TaLaBa2O6 in Fm-3m / r²SCAN+rVV10 / formation enthalpy: -3.41 eV per atom